First-principles data

compound  theory  remark  reaction energy for separately adsorbed reactants and products [eV]
the reaction CCHCCHC* → CCHC* + CHC* on Co(0001)  RPBE//rev-vdW-DF2  not checked against measurements  0.33